Simulation summary

Ni₂Al₃ (#164), Cuᵢ defect by DFT-r2SCAN → relaxation volume in a 180-site supercell 4.2 Å³, nearest defect atom–Al distance 2.51 angstrom, QTAIM charge of the Cu defect atom -1.04 e
surface reaction CCCCHO* + O* ⟶ CCCCO* + OH* on the Mo(110) slab by r²SCAN+rVV10//rev-vdW-DF2 (remark: the same calculation in rev-vdW-DF2 missed its lab check) → activation energy relative to the separately adsorbed reactants 2.08 eV
clean (0001) surface of ruthenium, reaction [C7H5O]* + HfCp(NMe2)3 → NMe2* + [C7H5O]Hf(C5H5)(NMe2)2* (HfCp(NMe2)3 = (cyclopentadienyl)tris(dimethylamido)hafnium) at a full inhibitor layer of benzaldehyde (bound by benzaldehyde → C7H5O* + ½ H2; 2.5 per nm²), less one molecule per cell,, A = 1.57 nm², P = 10 Pa by transition-state theory on rev-vdW-DF2//r²SCAN+rVV10 (remark: not checked against measurements; an unconfirmed saddle; the product can fall back, so it assumes a further step that takes 1 s; with estimated vibrations) → log10 of net reaction events per site per second at 150 °C, disregarding competing reactions -11.0, log10 of net reaction events per site per second at 250 °C, disregarding competing reactions -10.3, log10 of net reaction events per site per second at 350 °C, disregarding competing reactions -10.4
gas-phase reaction InCl2(NEt2) → InCl2 + NEt2 by CCSD(T)//PBE0-D3(BJ) (remark: not checked against measurements) → DH_298 (bond dissociation enthalpy) 240.4 kJ/mol
surface reaction CH₃C(O)₂CHC(CH₃)O* + O* ⟶ CH₃C(O)₂CHC(CH₂)O* + OH* on the Rh(211) slab by rev-vdW-DF2 → C-H bond length in the transition state (breaking bond) 1.43 angstrom, dTS(H-O), forming bond 1.20 angstrom, imaginary frequency of the transition state (magnitude, rigid slab) 1204 cm-1, q_ads(TS), net Bader charge -1.83 e, ZPE correction to the forward barrier -0.10 eV
single gas-phase pair of neutral Si and Ba atoms, head-on approach along the lowest potential curve found, at the stated c.m. energy by scalar-relativistic CCSD(T) (remark: not checked against measurements) → closest-approach distance at 1 eV 2.122 angstrom, closest-approach distance at 3 eV 1.958 angstrom, closest-approach distance at 10 eV 1.706 angstrom, closest-approach distance at 30 eV 1.441 angstrom, closest-approach distance at 100 eV 1.124 angstrom, closest-approach distance at 300 eV 0.820 angstrom
GaN (gallium nitride), Ga_N defect, charge -1, spin 1/2, about Cs symmetry, nucleus: N with 4 Ga at 1.92 to 1.96 Å, 3.28 Å from the atom with the most spin, mean of 4 alike by r²SCAN on HSE06 geometries → ¹⁴N nuclear quadrupole coupling constant -0.51 MHz, spin density integrated over the atom's Voronoi cell 0.056 electrons
CH₂NH₂(ads) → CH₂NH(ads) + H(ads) on CoSi(100) with mixed Co/Si termination by RPBE//rev-vdW-DF2 → activation energy (Ea) relative to the adsorbed reactant state 1.48 eV
clean (0001) surface of cobalt, bis(ethylcyclopentadienyl)ruthenium adsorbed on a full inhibitor layer of 3-hexyne (bound by hexyne → C6H9* + ½ H2; 3.4 per nm²), less one molecule per cell,, A = 1.47 nm², P = 10 Pa by transition-state theory on optB88-vdW//r²SCAN+rVV10 (remark: not checked against measurements; with estimated vibrations) → log10(equilibrium coverage) of the molecularly adsorbed species at 250 °C, as a fraction of sites and with reactions neglected -5.6
single gas-phase pair of neutral Be and Ga atoms, lowest electronic state found, interaction energy divided by the bare nuclear Coulomb repulsion by scalar-relativistic r²SCAN (remark: not checked against measurements) → screening function at an interatomic distance of 0.1 Å 0.490, screening function at an interatomic distance of 0.125 Å 0.426, screening function at an interatomic distance of 0.15 Å 0.371, screening function at an interatomic distance of 0.2 Å 0.282, screening function at an interatomic distance of 0.25 Å 0.217, screening function at an interatomic distance of 0.3 Å 0.171
gas-phase dissociative electron attachment e⁻ + InMe2(OSiMe3) → InMe(OSiMe3) + CH3⁻ by PBE0-D3(BJ)//ωB97X-D3(BJ) (remark: not checked against measurements) → thermochemical threshold Eth(0 K) 2.61 eV
intermediate of the gas-phase oxidative addition Rh(C2H4)Cp + SiH2Cl2 → Rh(SiH2Cl)(C2H4)CpCl, singlet, not on the pathway, new bonds present alongside those to be cleaved by PW6B95-D3(BJ)//ωB97X-D3(BJ) (remark: not checked against measurements) → enthalpy minus the summed enthalpies of the isolated reactants, all at 298 K -67.5 kJ/mol